Simulation summary

crystal; symmetry; functional; result
beta-Ti3Au; -; r2SCAN meta-GGA; "crystal density 8.59 g cm⁻³; energy relative to competing phases -112 meV per atom; cohesive energy per atom 4.76 eV/atom; DOS at the Fermi level 0.85 per eV per atom"
Ba15 Li1 Sn8 Te24; No. 1; HSEsol; "crystal density 5.33 g cm⁻³; energy relative to competing phases 77 meV per atom"